DFT results

Within HSE06, a Mo dopant on an Al site in w-aluminum nitride (charge +2, spin 1/2, about Cs symmetry, nucleus: Al with 4 N at 1.87 to 1.96 Å, 3.2 Å from the atom with the most spin, mean of 2 alike) (remark: the isotropic part lacks core polarization) is found to have an isotropic hyperfine parameter a for ²⁷Al of 14.5 MHz and a ²⁷Al dipolar hyperfine coupling b (A_∥ = a_iso + 2b) of 2.00 MHz. Within DD-PBE0 on HSE06 geometries, a Cl dopant on an O site complexed with a Hf dopant on an Al site in α-aluminum oxide [R-3c, No. 167] (charge +1, spin 1/2, about C1 symmetry, nucleus: Al with 6 O at 1.84 to 2.00 Å, 3.48 Å from the atom with the most spin) (remark: the isotropic part lacks core polarization) is found to have an isotropic hyperfine parameter a for ²⁷Al of 24.5 MHz and a ²⁷Al dipolar hyperfine coupling b (A_∥ = a_iso + 2b) of 1.48 MHz.